Simulation summary

compound & space group & system & functional & remark & result \\
\hline
orthorhombic MnAl$_6$ & - & - & HSE & - & electronic DOS in a window of about ±0.4 eV centered on the Fermi energy 0.213 states/eV per atom \\
VTiCN & R3m, No. 160 & neutral N vacancy (next to 3 Ti and 3 V), 32-atom host supercell & GGA-PBEsol & - & electronic DOS in a window of about ±0.4 eV centered on the Fermi energy 0.465 states/eV per atom \\
Ti9In3O2 & P-3m1 & Nb substituting for Ti (13-fold site), 1 in 18 & GGA-PBEsol & - & electronic DOS in a window of about ±0.4 eV centered on the Fermi energy 0.964 states/eV per atom \\
Ta$_2$V$_2$GeSi & P4mm, No. 99 & Sb-on-Ge substitution, 1 of 4 replaced & LDA & - & electronic DOS in a window of about ±0.4 eV centered on the Fermi energy 0.640 states/eV per atom \\
Ti2Rh9Cu & P4/mmm & neutral Rh vacancy (site 1 of 4), 48-atom cell & GGA-PBEsol & - & electronic DOS in a window of about ±0.4 eV centered on the Fermi energy 0.973 states/eV per atom \\
intermetallic CoPd$_9$Cu$_2$ & P4/mmm, No. 123 & neutral H interstitial, 48-atom host supercell & r²SCAN & not the ground state & electronic DOS in a window of about ±0.4 eV centered on the Fermi energy 0.885 states/eV per atom; spin polarization P close to the Fermi level -20.94 %; largest on-site spin moment 2.349 Bohr magnetons \\
Hf3ZrTi4Al6 & Imm2 & - & TM & - & electronic DOS in a window of about ±0.4 eV centered on the Fermi energy 0.615 states/eV per atom \\
Ir2AuZn3 & Cmmm & neutral Zn-on-Ir antisite, 24-atom cell & HISS & - & electronic DOS in a window of about ±0.4 eV centered on the Fermi energy 0.184 states/eV per atom \\
Sn4S3Se3Te2 & Pm & neutral Sn-on-Te antisite (site 2 of 2), 24-atom cell & r2SCAN+D3(BJ) & - & electronic DOS in a window of about ±0.4 eV centered on the Fermi energy 0.221 states/eV per atom \\
GaAl3N2As2 & P3m1 & Te substituting for As (next to 4 Al), 1 in 8 & GGA-PBEsol & - & electronic DOS in a window of about ±0.4 eV centered on the Fermi energy 0.131 states/eV per atom \\
intermetallic NbNi$_2$Al$_5$ & C2/m, No. 12 & - & vdW-DF2 & - & electronic DOS in a window of about ±0.4 eV centered on the Fermi energy 0.318 states/eV per atom \\
barium ruthenium antimonide BaRu$_4$Sb$_{12}$ & Im$\bar{3}$, No. 204 & - & HSE12 & - & electronic DOS in a window of about ±0.4 eV centered on the Fermi energy 0.443 states/eV per atom \\
Ag2Cu3AuI8 & C2 & - & HSE & - & electronic DOS in a window of about ±0.4 eV centered on the Fermi energy 0.544 states/eV per atom \\
intermetallic SrLa$_3$Li$_2$ & P4/mmm, No. 123 & - & GGA-PBEsol & - & electronic DOS in a window of about ±0.4 eV centered on the Fermi energy 1.508 states/eV per atom \\
Sc$_5$Sb$_4$Se & Immm, No. 71 & neutral Sc interstitial, 30-atom host supercell & r2SCAN+SOC & - & electronic DOS in a window of about ±0.4 eV centered on the Fermi energy 0.471 states/eV per atom \\
Ba2CuPoO6 & Fm-3m & - & MGGAC & - & electronic DOS in a window of about ±0.4 eV centered on the Fermi energy 0.260 states/eV per atom \\